First-principles data

[LDA] Al1 As3 Ga2 In3 Sb3 (P31m) (remark: doubtful: it includes the strain energy of another functional's geometry): formation energy referenced to the P3m1 phases of InGaAsSb and InAlAsSb = 0.699 meV/atom